Compound, Case, Method, Remark, Quadrupole coupling C_Q of ⁷¹Ga [MHz]
a-InGaZnO₄, "Ga atom (bonded to 4 O; 2.24 Å from the defect) at an O vacancy holding one H (charge +1; as H on metal; the missing O was bonded to 2 Ga and 1 Zn; nearest metals Zn at 2.2 Å, Ga at 2.2 Å, Ga at 2.4 Å, Zn at 2.8 Å and Ga at 3.2 Å)", HSE06 on r2SCAN geometries, such values missed their lab check; a learned potential made the glass, -22.4